gamma-diindium trisulfide (space group P-3m1), biaxial ε∥ = -2%, (0001) plane | PBE+D3(BJ) | ΔE vs. the undeformed cell 8.225 meV per atom | mean in-plane normal stress in the tension-positive convention -2.946 GPa